First-principles data

| Formula | Symmetry | Functional | Result |
|---|---|---|---|
| C26H18N6O12 | P-1, triclinic | r2SCAN+rVV10 | 2p orbital population per N atom (occupied states) 2.4; band center ε_2p − E_VBM of occupied N states -7.05 eV |
| C16H20MnN10O4S2 | P-1, triclinic | r2SCAN+rVV10 | 3d orbital population per Mn atom (occupied states) 5.2; band center ε_3d − E_VBM of occupied Mn states -1.76 eV; 2p orbital population per C atom (occupied states) 2.4; band center ε_2p − E_VBM of occupied C states -6.02 eV; 2p orbital population per O atom (occupied states) 4.9; band center ε_2p − E_VBM of occupied O states -5.21 eV |
| Ga1 Ge1 Ir2 Mn2 Ti2 | P-4m2, tetragonal | r2SCAN | 4p orbital population per Ge atom (occupied states) 3.2; occupied Ge 4p band centre relative to EF -4.75 eV |
| Na2Ca3Br8 | C2/m | r2SCAN+rVV10 | 4p orbital population per Br atom (occupied states) 5.7; band center ε_4p − E_VBM of occupied Br states -1.08 eV |